DFT results

LaCaSe₂ (No. 141), (001) surface, film thickness 11.9 Å
functional: HISS
remark: doubtful: it includes the strain energy of another functional's geometry
surface energy per unit area: 0.47 J/m2